Simulation summary

According to DFT-LDA, the Mo(001) surface in Im3̄m (9.4-Å-thick slab) has an electron work function of 4.19 eV. In the lab, it shows a work function of 4.53 eV (bcc, single crystal, (001) face). According to revPBE, the Nb₂V₂CN₃(010) surface in Cm (4.6-Å-thick slab) has an electron work function of 3.52 eV. According to DFT (PBEsol), the Heusler Co₂MnSi(110) surface in Fm3̄m (3.9-Å-thick slab) has an electron work function of 4.73 eV. According to DFT (PBE), the (110) surface of bcc Fe in Im-3m (13.8 Å film) has an electron work function of 4.59 eV. Experiment gives it a work function of 5.05 eV (bcc, single crystal, (110) face).